{"compound": "ScNiMg", "space_group": "P-62m", "method": "PET-OMat-S (machine-learned potential)", "K0 [GPa]": 78}
{"compound": "PdZnIn4", "space_group": "P4/mmm", "method": "PBEsol", "K0 [GPa]": 67}